Simulation summary

r2SCAN+rVV10 run on realgar (As₄S₄) (P2₁/c, No. 14), (023) surface finished: surface energy γ = 0.19 J m⁻²
r2SCAN run on MnCo₄Ge₆ (P-3m1, No. 164) finished: rms group velocity of electrons at the Fermi energy = 3.59 10⁵ m/s
HSE06 run on Cd₄SiSe₆ (Cc, No. 9) finished: magnetic moment per atom = 0.00 μB per atom
the study of doping limits (r2SCAN+rVV10, against HSE06's band edges) run on ScIn₃S₆ (R3, No. 146) finished: E_C − E_F at the n-type doping limit = -0.10 eV, p-type doping limit relative to the valence band maximum = 0.77 eV
r2SCAN run on ZrBi (10-10) surface (P6₃/mmc, No. 194) (remark: perhaps lowered by a distortion) finished: surface energy γ = 0.79 J m⁻²
BEEF-vdW, on RPBE's structures run on Hf₄PdAg (001) surface (P4/mmm, No. 123) finished: adsorption energy ΔE_O calculated with the BEEF-vdW functional = -2.84 eV, OOH adsorption energy (BEEF-vdW) = 3.86 eV, BEEF-vdW adsorption energy difference E_ads(O) − E_ads(OOH) = -6.70 eV
r2SCAN+rVV10 run on Ge₇OsTe₁₆ (I-4, No. 82) finished: incompressibility = 20 GPa
r2SCAN run on Sr₄Mo₃O₁₀ (I4/mmm, No. 139) finished: maximum on-site magnetic moment = 0.81 μ_B, magnetic polarization J = 0.00 T, spin polarization ratio at the Fermi energy (absolute value) = 0.00 %